the second intermediate in the aqueous cleavage of the Si-Si bond of SiF-Si at a corner of a ten-atom cage cut from silicon and capped with H, as on a (111) face (a cluster model of silicon) by NH2O⁻ (3 further explicit waters, etchant at 1 mol/L, associative path; at this point: with the bond broken and a new group on the center) was studied in ωB97M-V/SMD//B3LYP-D4, where its IAO charge on the central Si atom equals 1.10 e and its leaving Si atom charge (IAO) equals -0.30 e.